DFT results

clean Ge(001)-(2×1) capped with a single atomic layer of Si, reaction GeH4(g) → GeH3* + H* (dissociative adsorption) at the two atoms of one dimer (bare Si and bare Si), periodic surface cell, 2.56 nm² by r2SCAN+rVV10 => length of the new Ge-Si bond in the product 2.37 Å, length of the new H-Si bond in the product 1.49 Å
B4 ZnO, cobalt interstitial, dopant-favourable growth limit, μ_Co − μ_Co(elemental) = 0 eV by r2SCAN with HSE06 band edges (remark: a lower state may be missing; not checked against measurements) => formation energy with Fermi level at valence band top (charge +2) -1.04 eV, formation energy with Fermi level at valence band top (charge +1) 0.98 eV, formation energy with Fermi level in mid gap 1.51 eV
pair of neutral V and Cs atoms in vacuum, lowest-lying electronic state obtained by scalar-relativistic r2SCAN => energy of the next electron configuration found above the lowest (0.45 Å apart) 0.86 eV, energy of the next electron configuration found above the lowest (0.5 Å apart) 0.83 eV, energy of the next electron configuration found above the lowest (1 Å apart) 0.07 eV, energy of the next electron configuration found above the lowest (1.1 Å apart) 0.02 eV, energy of the next electron configuration found above the lowest (1.2 Å apart) 0.30 eV, energy of the next electron configuration found above the lowest (1.3 Å apart) 0.32 eV
Y–Ge co-doped polar o-phase ZrO2 (Pca2_1) with Y on 12.5% and Ge on 6.25% of cation sites, compensated by vacancies on 3.12% of O sites, fully relaxed, one Zr26Y4Ge2O62 special quasirandom structure (SQS), single-domain, x_1 along the long axis and x_3 along P, with P referenced to fluorite by r2SCAN+rVV10 (remark: the polar phase is strongly distorted; functionals disagree widely) => clamped-ion piezoelectric constant e33 0.49 C/m², internal-strain part of the piezoelectric constant e33 -1.14 C/m²
the fourth transition state in the aqueous cleavage of the Si-O bond of SiF3-OB(OH)3⁻ (a cluster model of borosilicate glass) by HF2⁻, 3 further explicit waters, etchant at 1 mol/L, associative path; at this point: Si-O breaks by ωB97M-V/SMD//B3LYP-D4 (remark: continuum solvation is poor at so high a charge) => Si-O Wiberg bond order (bond to the leaving group) 0.07, intrinsic atomic orbital charge on the central Si 2.02 e, intrinsic atomic orbital charge on the leaving O -0.80 e
HfO2 (space group Pca21), C on O's site next to Ta on Hf's site, charge -1, at a 4-fold site of O, C1 symmetry, local vibrational mode: the only one, mainly a stretch of Ta-C by HSE06 at r2SCAN's lattice (remark: its lab check passed, but had no case like this) => harmonic wavenumber 956 cm-1
pair of neutral Mg and Cu atoms in vacuum, most stable electronic state found, E = 0 for the dissociated atoms by scalar-relativistic LDA (remark: not checked against measurements) => interaction energy (1 Å apart) 51.97 eV, interaction energy (1.1 Å apart) 32.09 eV, interaction energy (1.2 Å apart) 20.18 eV, interaction energy (1.3 Å apart) 12.84 eV, interaction energy (1.4 Å apart) 8.130 eV, interaction energy (1.5 Å apart) 4.991 eV
sapphire (Al2O3), oxygen self-interstitial, charge +2, spin 1, about C1 symmetry, nucleus: Al with 6 O at 1.77 to 1.94 Å, 1.87 Å from the atom with the most spin by DD-PBE0 on HSE06 geometries (remark: a lower, rearranged state exists; the ground state is unsure; the sign means little, as η is near 1) => quadrupole coupling eQVzz/h of ²⁷Al 4.97 MHz
α-As2Se3, germanium atom occupying a selenium lattice site, occupying the 4e lattice site, which has 2 arsenic nearest neighbours at 2.43 Å on average, with atoms exchanged with the pure elemental phases by DFT-HSE06 (remark: not checked against measurements) => formation energy with Fermi level in mid gap 1.57 eV, most stable charge with Fermi level in mid gap 0.00 e, formation energy with Fermi level at valence band top (charge +2) 0.55 eV, formation energy with Fermi level at valence band top (charge 0) 1.57 eV, formation energy with Fermi level at valence band top (charge -1) 2.85 eV, formation energy with Fermi level at valence band top (charge -2) 4.36 eV
gaseous GaH3(NHMe2) by PBE0-D3(BJ) => dipole moment 4.81 D, HOMO energy -7.45 eV, theoretical HOMO-LUMO gap 6.93 eV, zero-point energy 305.1 kJ/mol, standard entropy at 298 K 346 J/(mol K), harmonic wavenumber of the strongest infrared band 1906 cm-1
bare monoclinic WO3(001), ordered monolayer of the thiol C6H6S (R-SH → RS* + H*, R = phenyl, H* on a surface anion), 3.69 molecules per nm², 2 per cell by BEEF-vdW on rev-vdW-DF2 geometries (remark: not checked against measurements; protons moved, so the layer isn't quite the equation's product) => reaction energy per molecule (from the uncoated surface and the gas, negative if favourable) -0.61 eV
nickel silicide (NiSi2) (space group No. 225), freestanding (111) thin film (t = 1.24 nm), conduction along [10-1] at 300 K, slab of 12 atomic layers cleaved to leave Si 0.78 Å above the underlying Ni plane on each face, ordered array of 8 H adatoms per nm² on the upper face by RPBE on rescaled r2SCAN geometries (remark: not checked against measurements) => ballistic conductance per width (Fermi level shifted by -0.2 eV) 7.93 G₀/nm, ballistic conductance per width (Fermi level shifted by -0.1 eV) 7.53 G₀/nm, ballistic conductance per width (Fermi level shifted by +0.1 eV) 8.58 G₀/nm, ballistic conductance per width (Fermi level shifted by +0.2 eV) 8.94 G₀/nm
β-Si3N4(0001) with 6.0 OH/nm² and 6.0 NH/nm², band of the antisymmetric Si-N stretch of NH bonded to two Si (one mode per cell), supercell cross-section 1.5 nm² by r2SCAN+rVV10 => mean length of the stretching bonds 1.718 Å, Cartesian force constant between the bond's two atoms (along the bond) 19.4 eV/Å²
Ir(111) surface with a 1/4 ML (2×2) oxygen overlayer in fcc hollow sites, N atom (bonded to 2 C and Zr, and to Ir of the surface; one of 2 alike) of intact adsorbed Zr(NMe2)4, surface coverage 0.98 nm⁻² by r2SCAN on r2SCAN+rVV10 geometries => Bader charge of N (ground state) -1.12 e, Bader charge of N (with the core hole, counting its charge) -1.14 e, adsorbate's gain of Bader electrons with the core hole (which overstates the charge transfer) 0.65
C2H6 adsorbed on bare β-Ga2O3(010), coverage 0.73 per nm², intact by r2SCAN+rVV10 (remark: the surface is metastable, as it has a lower form) => shortest nonbonded distance from adsorbate C to surface Ga 2.73 Å, largest change in C-H bond length on adsorption 0.013 Å, largest change in C-C bond length on adsorption -0.001 Å
hafnon (HfSiO4), oxygen divacancy, charge -3, spin 1/2, about C1 symmetry, nucleus: Si with 3 O at 1.71 to 1.75 Å, 2.66 Å from the atom with the most spin by PBEsol on HSE06 geometries (remark: the isotropic part lacks core polarization) => isotropic ²⁹Si hyperfine coupling a 6.08 MHz, axial ²⁹Si hyperfine coupling b (A∥ = a + 2b) -8.87 MHz
alpha-quartz SiO2, iron atom occupying a silicon lattice site, charge -1, spin 5/2, about C2 symmetry, nucleus: O with 2 Si at 1.60 to 1.63 Å, 4.03 Å from the atom with the most spin, mean of 2 alike by DFT-HSE06 => principal ¹⁷O hyperfine value (smallest in size) -0.06 MHz, principal ¹⁷O hyperfine value (middle in size) -0.12 MHz, principal ¹⁷O hyperfine value (largest in size) -0.72 MHz, core-polarization part of the isotropic ¹⁷O hyperfine coupling 0.06 MHz
oxygen vacancy near the a-HfO2/a-InGaZn4O7 interface, 0.1 Å into the amorphous InGaZn4O7 from interface 2, total charge +1, reaction: H in the O vacancy → the vacancy + H on a nearby anion by r2SCAN + harmonic transition-state theory (remark: one path at one site in one model; only H's modes are counted; no tunnelling; not checked against measurements) => kinetic isotope effect on the forward rate, hydrogen over deuterium (at 125 °C) 2.0, kinetic isotope effect on the forward rate, hydrogen over deuterium (at 400 °C) 1.6
Ga DB backed by three N atoms near the interface of SiO2 with the polar faces of Al0.25Ga0.75N, 0.6 Å into the Al0.25Ga0.75N from interface 1, the metal face, (0001), of Al0.25Ga0.75N against SiO2, total charge 0, reaction: Ga• + H2 → Ga-H + H by LC-ωPBE (remark: one path at one site in one model; the H2 is bound to the site; the released atom ends up bonded, not free; not checked against measurements) => energy of the initial state relative to the neutral dangling bond alone and H2 in the gas -0.29 eV, energy of the transition state relative to the neutral dangling bond alone and H2 in the gas 0.99 eV, energy of the final state relative to the neutral dangling bond alone and H2 in the gas -0.25 eV, reaction energy from separated reactants to separated products 1.02 eV
the aqueous cleavage of the Si-C bond of Si(OH)3-CH2SiH3 (a cluster model of SiC or SiCO) by OH⁻, 3 further explicit waters, etchant at 1 mol/L, associative path by B3LYP-D4/C-PCM (remark: this method missed its lab check) => Gibbs energy rise at 25 °C (between the two points that set ωB97M-V's barrier) 126.0 kJ/mol
defect complex of an oxygen vacancy and an added nitrogen atom near the a-Al2O3/a-InGaZnO4 heterointerface, in the amorphous InGaZnO4, 2.5 Å away from interface 2 by HISS (remark: one site in one model; the glass itself may hold the carrier; includes a wider rearrangement of the stack; the same calculation in HSE06 missed its lab check) => transition level above valence band of amorphous InGaZnO4 (+2/-1) 2.65 eV
pair of neutral Zn and La atoms in vacuum, lowest-lying electronic state obtained by scalar-relativistic r2SCAN => highest occupied orbital energy (1.3 Å apart) -3.21 eV, highest occupied orbital energy (1.4 Å apart) -3.18 eV, highest occupied orbital energy (1.5 Å apart) -3.10 eV, highest occupied orbital energy (1.6 Å apart) -2.99 eV, highest occupied orbital energy (1.8 Å apart) -2.75 eV, highest occupied orbital energy (2 Å apart) -3.21 eV
an interstitial O2 molecule in amorphous In-Ga-Zn oxide (In:Ga:Zn = 2:3:1), at a site beside a void where it rests at charge 0 as a triplet O2 molecule, with O bonded to no metal, and O bonded to no metal, Fermi level at the conduction band minimum, against O2 gas by DFT-r2SCAN (remark: a learned potential made the glass; not checked against measurements, and a related check on crystals missed; without dispersion; one site in one model) => formation energy (charge 0) 0.74 eV, formation energy (charge -1) 0.58 eV, formation energy (charge -2) -0.46 eV
layered hexagonal AlN alloyed with Be and Hf (4.17% and 4.17% of the cation sublattice, respectively), flat layers imposed, unstressed, disorder represented by a single Al44Be2Hf2N48 quasirandom cell by HSE06 on r2SCAN+rVV10 geometries (remark: not checked against measurements) => energy relative to the wurtzite phase 197.6 meV per formula unit